Simulation summary

[HSE] K2NaBi (P63/mmc): calculated E_g = 0.4 eV
[r²SCAN] zinc oxide (R3m), neutral Zn-site vacancy (site 3 of 3), 24-atom supercell, O-rich conditions: defect formation enthalpy ΔH_f = 2.8 eV
[GGA-PBEsol] Sn4Sb3Te (Cmmm), Se dopant on a Te site, 1-in-4 replacement: substitution energy = -0.2 eV
[DFT-LDA] magnesium cadmium zinc telluride (MgCdZn2Te4) (P3m1): electron effective mass = 0.08 m_e
[HSE06+D3] indium aluminum sulfide (InAlS3) (Cmc21): calculated lowest direct bandgap = 3.245 eV
[r²SCAN] Ni5Al3 intermetallic (Cmmm): unit-cell parameter a = 6.551 Å, unit-cell edge length b = 7.415 Å, c-axis length = 3.731 Å, ρ = 6.861 g/cm³, average distance from each atom to its closest neighbor = 2.428 Å, Al–neighbour distance averaged over the 12 closest atoms = 2.540 Å [measured: density = 6.7 g/cm³]
[r²SCAN] Pd8Ag intermetallic (I4/mmm), (100) facet, 8.3-Å-thick slab: density of electronic states g(E) within roughly 0.2 eV on either side of the Fermi level = 1.759 states/eV per atom
[HISS+SOC] BiSb3S3Te3 (Pm), 2D sheet, 2L (remark: doubtful): valence band maximum below the vacuum level = 5.3 eV
[PET-OMAD-S (machine-learned potential)] In2B2PSb3 (P-4m2): V/N = 23 Å³/atom
[AM05] Ba3La6Co2Cu intermetallic (P-31m): density of electronic states g(E) within roughly 0.4 eV on either side of the Fermi level = 1.218 states/eV per atom
[SOGGA] C14 WBe2 (P63/mmc), neutral W on the Be site (site 2 of 2), 36-atom supercell, Be-rich conditions (remark: doubtful: it includes the strain energy of another functional's geometry): defect formation enthalpy ΔH_f = 4.3 eV
[GGA-PBEsol] Co2Ni7 intermetallic, (11-20)-oriented film, ~8 Å slab cut parallel to {211} of the cubic parent structure, with Cu occupying the outermost Ni sites: average distance from each atom to its closest neighbor = 2.404 Å, height difference Δz between the highest and lowest atoms = 7.703 Å, substituent–host nearest-neighbor distance in the film = 2.428 Å
[r²SCAN] zinc aluminum sulfide (ZnAl5S8) (I-4m2): density of electronic states g(E) within roughly 0.4 eV on either side of the Fermi level = 0.165 states/eV per atom
[r²SCAN+rVV10] CoSb2F12 (P-1), sheet, 2 layers: maximum spin magnetic moment on a single atom = 2.711 μB
[EAM (force field)] ZrPd2Cu (I4/mmm) (remark: doubtful: it relaxed to a cell whose proportions differ from the given one's by over 8%; without LO-TO splitting): highest-frequency Γ mode without LO–TO splitting = 227 cm-1
[SOGGA] Si4C3Sn (R3m) (remark: doubtful: it includes the strain energy of another functional's geometry): heat of formation = 0.3 eV per atom